Computed values

Within r2SCAN+D3(BJ)-ATM, a neutral C interstitial in Hf2CN [R3m] (28-atom cell, from the pure elements) is found to have a formation energy of 1.13 eV.

a tetragonal Y-Pd-Al compound YPd$_5$Al$_2$(100) slab [I4/mmm] (8.2 Å film) was studied in r²SCAN (remark: doubtful), where its density of states within about 0.2 eV of the Fermi level equals 0.382 states/eV per atom.

Within HSE, BaZrSn2O7 [C2] is found to have a theoretical band gap of 4.15 eV.

Within r²SCAN, O substituting for C (site 1 of 2) in Nb4WC2N3 [P3m1] (1 in 8) is found to have a lattice constant a of 2.963 Å, a lattice constant c of 14.38 Å, a mean distance from the doped site to its 6 nearest neighbours of 2.265 Å and a change in volume per atom of -0.281 %.

Within LDA, tetragonal Cs₂IrCl₄Br₂(101) surface [I4/mmm] (d_slab = 11.9 Å) (remark: doubtful: it includes the strain energy of another functional's geometry) is found to have a surface energy of 0.14 J/m².

A (11-20) film of LiCeCu$_2$P$_2$ (lithium cerium copper phosphide) (about 8 Å thick) was studied in HSE, where its net magnetic moment equals 0.17 μB per atom.

Within LDA, a sheet of Na2H6PtO6 [P-3] (2 layers) is found to have an electron affinity of 2.03 eV.

Within MACE-MPA-0 (machine-learned potential), monoclinic Y$_6$Ga$_2$SeS$_{11}$ [Cm] is found to have a shear modulus (Hill average) of 28.87 GPa, a Young's modulus (Hill average) of 74.97 GPa, a highest zone-centre vibration of the computed cell of 345.2 cm⁻¹, an energy of mixing from Y3GaS6 and Y3GaSe6 in the Cmc21 structure of -1.959 meV/atom, a Poisson's ratio (Hill average) of 0.298 and a longitudinal speed of sound in a polycrystal of 5.064 km/s.